Calculated properties

1. InGaZnO4 (amorphous, low density, 4.75 g/cm³), O atom (bonded to 1 In, 1 Ga and 1 Zn at 1.82 to 2.03 Å), defect-free, quenched sample 7: r2SCAN with semicore states (remark: such values missed their lab check; a learned potential made the glass) NQCC C_Q for ¹⁷O 6.22 MHz